Calculated properties

adsorbed OH on Rh(211) with preadsorbed CH<sub>2</sub>CHCH<sub>2</sub> at 2.8 per nm², cell cross-section 1.07 nm^2
functional: rev-vdW-DF2
shortest O-Rh distance (adsorbate O, surface Rh): 2.10 Å
intramolecular O–H bond length of the adsorbed species: 0.98 Å